Calculated properties

* ScZrBi in No. 139: hybrid DFT (HSE06) minimum optical phonon frequency ω$_{min}$ at the Γ point (imaginary modes negative) 67.37 cm-1
* nickel germanide in No. 129: hybrid DFT (HSE06) minimum optical phonon frequency ω$_{min}$ at the Γ point (imaginary modes negative) 126.5 cm-1
* Sr$_{3}$Sc$_{2}$O$_{6}$ in No. 139, biaxially strained by +2.4% in the (001) plane, cell otherwise fixed: DFT (r2SCAN) minimum optical phonon frequency ω$_{min}$ at the Γ point (imaginary modes negative) 50.20 cm-1, ε$_{∞}$ (isotropic average) 3.699, zero-frequency electronic refractive index (directional average) 1.923, birefringence Δn (n$_{e}$ − n$_{o}$) -0.008
* W$_{3}$MoS$_{4}$O$_{4}$ in No. 6, -3% [100] uniaxial strain, lateral dimensions fixed: r2SCAN+D3(BJ) minimum optical phonon frequency ω$_{min}$ at the Γ point (imaginary modes negative) 18.42 cm-1